LAK with a full core hole on r2SCAN geometries gives an O atom (neighbours In at 2.08 Å (which has 5 O), In at 2.12 Å (5 O), In at 2.33 Å (6 O), In at 2.34 Å (6 O)) in amorphous InGaZnO4 of low density (5.53 g/cm³) (defect-free, quenched sample 1, 1 eV broadening, energy scale calibrated to ZnO's measured peak) (remark: not checked against measurements; a learned potential made the glass) a peak cross-section of the O K-edge absorption (1st of 2 peaks) of 1.25 Mb and a peak cross-section of the O K-edge absorption (2nd of 2 peaks) of 0.55 Mb.

PBE0-D3(BJ)//ωB97X-D3(BJ) gives the gas-phase oxidative addition WCp2 + CH3OH → WH(CH3O)Cp2 (remark: the same calculation in ωB97M-V missed its lab check on transition metals' reaction enthalpies; strong spin-orbit coupling is left out) a reaction enthalpy at 298 K of -147.7 kJ/mol.

RPBE//rev-vdW-DF2 gives CH₃NC(CH₃)NC adsorbed on the Cu(111) surface (remark: the same calculation in rev-vdW-DF2 missed its lab check) a formation energy (against CH4(g), NH3(g) and H2(g)) of 7.39 eV.

DFT (r2SCAN) gives hydrogen interstitial at the coincident-site interface joining RuAl(110) to the Ti-terminated TiN(111) face (ground-state interstitial site, one solute per 1.64 nm² of interface, 13:21 surface-cell match, rotation angle 11.3°, TiN under 1.7% and -1.2% in-plane strain) (remark: not checked against measurements; an idealized interface, with no sites tried inside the TiN) a segregation energy from an interstitial site in bulk RuAl (negative if bound) of -0.63 eV.